First-principles data

With RPBE + transition-state theory with r²SCAN vibrations, we obtain for the Si vacancy in CaSi in Cmcm (remark: the same calculation in r2SCAN missed its lab check on diffusion in compounds) a log10 of the defect's own diffusion coefficient in cm²/s at 300 °C (along c) of -8.0.
With RPBE + transition-state theory with r²SCAN vibrations, we obtain for an adatom of palladium on the (011)-oriented surface of MnP-type PdSi terminated by silicon atoms (ideal cut, lowest-energy termination) (remark: the same calculation in r2SCAN missed its lab check on pure metals' adatoms; this ideal face wouldn't be stable in equilibrium) a log10 of the defect's own diffusion coefficient in cm²/s at 300 °C (along [100]) of -8.1, a log10 of the surface mass-transport diffusivity δD in cm³/s at 100 °C (along [100], stoichiometric crystal) of -32.1, a log10 of the surface mass-transport diffusivity δD in cm³/s at 300 °C (along [100], stoichiometric crystal) of -24.0 and a log10 of the surface mass-transport diffusivity δD in cm³/s at 400 °C (along [100], stoichiometric crystal) of -21.8.
Calculations on the titanium adatom on the silicon-terminated (021) face of C49-phase TiSi2 (ideal cut) with RPBE + transition-state theory with r²SCAN vibrations (remark: the same calculation in r2SCAN missed its lab check on pure metals' adatoms; a lower path may exist; uses lower magnetic states in which it wasn't relaxed; another, rearranged cut of this plane is lower; this ideal face wouldn't be stable in equilibrium) yield a log10 of the defect's own diffusion coefficient in cm²/s at 300 °C (across [100]) of -15.5, a log10 of the surface mass-transport diffusivity δD in cm³/s at 100 °C (across [100], stoichiometric crystal) of -48.4, a log10 of the surface mass-transport diffusivity δD in cm³/s at 300 °C (across [100], stoichiometric crystal) of -34.6 and a log10 of the surface mass-transport diffusivity δD in cm³/s at 400 °C (across [100], stoichiometric crystal) of -30.8.
With RPBE + transition-state theory with r²SCAN vibrations, we obtain for the Ta vacancy in Ta2Si in I4/mcm (remark: the same calculation in r2SCAN missed its lab check on diffusion in compounds) a log10 of the defect's own diffusion coefficient in cm²/s at 300 °C (along c) of -26.9.
Calculations on Hf vacancy in HfAl in Cmcm with RPBE + transition-state theory with r²SCAN vibrations (remark: the same calculation in r2SCAN missed its lab check on diffusion in compounds) yield a log10 of the defect's own diffusion coefficient in cm²/s at 300 °C (along a) of -16.9.
With PBEsol + transition-state theory with an assumed prefactor, we obtain for the Sc adatom on Al/Sc-terminated C15 Al2Sc(110) (ideal cut, lowest-energy termination) (remark: the same calculation in r2SCAN missed its lab check on pure metals' adatoms; its lowest form is Sc on Al's site plus Al adatom; no saddle was resolved above the path's highest minimum; the saddle point is unconfirmed; uses lower magnetic states in which it wasn't relaxed; this ideal face wouldn't be stable in equilibrium) a log10 of the defect's own diffusion coefficient in cm²/s at 300 °C (along [-110]) of -17.4, a log10 of the surface mass-transport diffusivity δD in cm³/s at 100 °C (along [-110], stoichiometric crystal) of -42.4, a log10 of the surface mass-transport diffusivity δD in cm³/s at 300 °C (along [-110], stoichiometric crystal) of -30.7 and a log10 of the surface mass-transport diffusivity δD in cm³/s at 400 °C (along [-110], stoichiometric crystal) of -27.5.
With RPBE + transition-state theory with r²SCAN vibrations, we obtain for the Al adatom on Al/Cu-terminated D513 Cu2Al3(11-20) (ideal cut) (remark: the same calculation in r2SCAN missed its lab check on pure metals' adatoms; this ideal face wouldn't be stable in equilibrium) a log10 of the defect's own diffusion coefficient in cm²/s at 300 °C (across [001]) of -11.7.
With PBEsol + transition-state theory with r²SCAN vibrations, we obtain for the Ca adatom on Ca-terminated C15 Al2Ca(100) (ideal cut, lowest-energy termination) (remark: the same calculation in r2SCAN missed its lab check on pure metals' adatoms; this ideal face wouldn't be stable in equilibrium) a log10 of the defect's own diffusion coefficient in cm²/s at 300 °C (along the slower of two perpendicular surface axes) of -7.8, a log10 of the surface mass-transport diffusivity δD in cm³/s at 100 °C (along the slower of two perpendicular surface axes, stoichiometric crystal) of -25.6, a log10 of the surface mass-transport diffusivity δD in cm³/s at 300 °C (along the slower of two perpendicular surface axes, stoichiometric crystal) of -19.9 and a log10 of the surface mass-transport diffusivity δD in cm³/s at 400 °C (along the slower of two perpendicular surface axes, stoichiometric crystal) of -18.4.
Calculations on a Si interstitial in YSi in Cmcm with PBEsol + transition-state theory with r²SCAN vibrations (remark: the same calculation in r2SCAN missed its lab check on diffusion in compounds; a lower path may exist) yield a log10 of the defect's own diffusion coefficient in cm²/s at 300 °C (along c) of -9.7.
Calculations on a Rh interstitial in RhSi in Pnma with RPBE + transition-state theory with r²SCAN vibrations (remark: the same calculation in r2SCAN missed its lab check on diffusion in compounds; a lower path may exist) yield a log10 of the defect's own diffusion coefficient in cm²/s at 300 °C (along c) of -16.3.
Calculations on the Al adatom on Al-terminated D023 Al3Zr(110) (ideal cut, lowest-energy termination) with PBEsol + transition-state theory with r²SCAN vibrations (remark: the same calculation in r2SCAN missed its lab check on pure metals' adatoms) yield a log10 of the defect's own diffusion coefficient in cm²/s at 300 °C (along [-110]) of -8.2, a log10 of the surface mass-transport diffusivity δD in cm³/s at 100 °C (along [-110], stoichiometric crystal) of -23.4, a log10 of the surface mass-transport diffusivity δD in cm³/s at 300 °C (along [-110], stoichiometric crystal) of -18.3 and a log10 of the surface mass-transport diffusivity δD in cm³/s at 400 °C (along [-110], stoichiometric crystal) of -16.8.
With RPBE + transition-state theory with r²SCAN vibrations, we obtain for the Pd vacancy in Pd2Si in P-62m (remark: the same calculation in r2SCAN missed its lab check on diffusion in compounds; the vibrations may not be converged with the k-points; the crystal distorts easily, so it may depend on the cell; may be far off, as the crystal is nearly unstable) a log10 of the defect's own diffusion coefficient in cm²/s at 300 °C (along c) of -9.2.
Calculations on a Lu interstitial in Al2Lu in Fd-3m with PBEsol + transition-state theory with r²SCAN vibrations (remark: the same calculation in r2SCAN missed its lab check on diffusion in compounds; its lowest form is Lu on Al's site plus Al interstitial; a lower path may exist) yield a log10 of the defect's own diffusion coefficient in cm²/s at 300 °C of -15.0.
Calculations on the Al adatom on OsAl(100) (CsCl prototype, Al-terminated) (ideal cut, lowest-energy termination) with r²SCAN + transition-state theory with r²SCAN vibrations (remark: this method missed its lab check on pure metals' adatoms; uses lower magnetic states in which it wasn't relaxed) yield a log10 of the defect's own diffusion coefficient in cm²/s at 300 °C of -7.3, a log10 of the surface mass-transport diffusivity δD in cm³/s at 100 °C (stoichiometric crystal) of -36.6, a log10 of the surface mass-transport diffusivity δD in cm³/s at 300 °C (stoichiometric crystal) of -26.9 and a log10 of the surface mass-transport diffusivity δD in cm³/s at 400 °C (stoichiometric crystal) of -24.2.
Calculations on a Mo interstitial in Mo5Si3 in I4/mcm with PBEsol + transition-state theory with r²SCAN vibrations (remark: the same calculation in r2SCAN missed its lab check on diffusion in compounds; its lowest form is Mo on Si's site plus Si interstitial) yield a log10 of the defect's own diffusion coefficient in cm²/s at 300 °C (along c) of -14.5.
Calculations on V_Hf–V_Si complex in Hf2Si in I4/mcm with RPBE + transition-state theory with r²SCAN vibrations (remark: the same calculation in r2SCAN missed its lab check on diffusion in compounds) yield a log10 of the defect's own diffusion coefficient in cm²/s at 300 °C (along c) of -9.9.
With r²SCAN + transition-state theory with r²SCAN vibrations, we obtain for the Al vacancy on Al-terminated D019 Al3Y(10-11) (ideal cut, lowest-energy termination) (remark: this method missed its lab check on pure metals' adatoms; uses lower magnetic states in which it wasn't relaxed; this ideal face wouldn't be stable in equilibrium) a log10 of the defect's own diffusion coefficient in cm²/s at 300 °C (across [010]) of -16.9, a log10 of the surface mass-transport diffusivity δD in cm³/s at 100 °C (across [010], stoichiometric crystal) of -36.0, a log10 of the surface mass-transport diffusivity δD in cm³/s at 300 °C (across [010], stoichiometric crystal) of -26.4 and a log10 of the surface mass-transport diffusivity δD in cm³/s at 400 °C (across [010], stoichiometric crystal) of -23.7.
With RPBE + transition-state theory with r²SCAN vibrations, we obtain for Mo_Si-V_Si pair in Mo3Si in Pm-3n (remark: the same calculation in r2SCAN missed its lab check on diffusion in compounds) a log10 of the defect's own diffusion coefficient in cm²/s at 300 °C of -31.8.
With PBEsol + transition-state theory with r²SCAN vibrations, we obtain for the Si vacancy in Rh2Si in Pnma (remark: the same calculation in r2SCAN missed its lab check on diffusion in compounds) a log10 of the defect's own diffusion coefficient in cm²/s at 300 °C (along a) of -25.2.
Calculations on an Al interstitial in Zr3Al in Pm-3m with r²SCAN + transition-state theory with r²SCAN vibrations (remark: this method missed its lab check on diffusion in compounds; the barrier is too low for transition-state theory) yield a log10 of the defect's own diffusion coefficient in cm²/s at 300 °C of -4.2.
With RPBE + transition-state theory with r²SCAN vibrations, we obtain for V_Au–V_Al complex in AuAl in P21/m (cell with β = 92°) (remark: the same calculation in r2SCAN missed its lab check on diffusion in compounds; a lower path may exist) a log10 of the defect's own diffusion coefficient in cm²/s at 300 °C (across (001)) of -7.3.
With RPBE + transition-state theory with r²SCAN vibrations, we obtain for the Al vacancy in Cu3Al in Pmmn (with the a axis shorter than b) (remark: the same calculation in r2SCAN missed its lab check on diffusion in compounds; its lowest form is Cu vacancy plus Cu on Al's site) a log10 of the defect's own diffusion coefficient in cm²/s at 300 °C (along b) of -10.7.
With r²SCAN + transition-state theory with r²SCAN vibrations, we obtain for the self-adatom on the (10-12) surface of hexagonal close-packed ruthenium (ideal cut, lowest-energy termination) (remark: this method missed its lab check; uses lower magnetic states in which it wasn't relaxed) a log10 of the defect's own diffusion coefficient in cm²/s at 300 °C (across [010]) of -18.3, a log10 of the surface mass-transport diffusivity δD in cm³/s at 100 °C (across [010]) of -39.0, a log10 of the surface mass-transport diffusivity δD in cm³/s at 300 °C (across [010]) of -28.7 and a log10 of the surface mass-transport diffusivity δD in cm³/s at 400 °C (across [010]) of -25.8.
Calculations on the Cu vacancy on Al-terminated C2/m CuAl(11-1) (top atoms shifted to the lowest form found in the cut's own cell, cell with β = 125°) with RPBE + transition-state theory with r²SCAN vibrations (remark: the same calculation in r2SCAN missed its lab check on pure metals' adatoms; its lowest form is Al vacancy plus Al on Cu's site; a lower path may exist; this form of the face wouldn't be stable in equilibrium) yield a log10 of the defect's own diffusion coefficient in cm²/s at 300 °C (along [1-10]) of -12.1.